Task: estimate the LDA result for substitutional Ga on the Al site in Y3AlC3 in Pmma (1 in 4).
Answer: average DOS within approximately ±0.4 eV of the Fermi level 0.319 states/eV per atom

Q: What does OFR2 give for Mg8Pd2Sn3 in Cmmm?
A: The average DOS within approximately ±0.4 eV of the Fermi level is 0.327 states/eV per atom.